Task: estimate the harmonic transition-state theory on optB88-vdW//rev-vdW-DF2 result for the bond scission of adsorbed CCO that gives C2* and O* on molybdenum (110) (remark: the same calculation in rev-vdW-DF2 missed its lab check on barriers).
Answer: log10(kf/s⁻¹) at 200 °C 7.5, log10(kf/s⁻¹) at 300 °C 8.4, log10(kf/s⁻¹) at 400 °C 9.1 and log₁₀(k_−1/s⁻¹), reverse step, per site with θ = 1 for each reacting adsorbate, T = 300 °C -10.6

Q: What does harmonic transition-state theory on optB88-vdW//rev-vdW-DF2 give for the surface reaction CCHCCO_ads → CCHC_ads + CO_ads over Ru(101̄1) (remark: the same calculation in rev-vdW-DF2 missed its lab check on barriers)?
A: The log10(kf/s⁻¹) at 200 °C is 9.4, the log10(kf/s⁻¹) at 300 °C is 10.0, the log10(kf/s⁻¹) at 400 °C is 10.5 and the log₁₀(k_−1/s⁻¹), reverse step, per site with θ = 1 for each reacting adsorbate, T = 300 °C is 3.5.